First-principles data

IrNi₆Cu₂Ag₃ in #71 | PBEsol | electronic density of states near the Fermi level (within about 0.4 eV) 1.304 states/eV per atom | spin polarisation of the electronic states near the Fermi level -22.70 % | maximum spin magnetic moment on a single atom 0.369 μB | mixing energy relative to IrNi₆Cu₅ and IrNi₆Ag₅ in the Immm structure 43.61 meV atom⁻¹
RhAl₆Ge₂ in #157, neutral vacancy on the Ge sublattice, 54-atom cell | r2SCAN | electronic density of states near the Fermi level (within about 0.4 eV) 0.237 states/eV per atom